formula, symmetry, theory, remark, relative energy E_rel (reference: R3m structure) [meV/atom]
MAX-phase GaMo₂C, -, HSE06 hybrid DFT, doubtful: it includes the strain energy of another functional's geometry, 1.21
rhombohedral AlSe, R3̄m, DFT-LDA, -, 7.22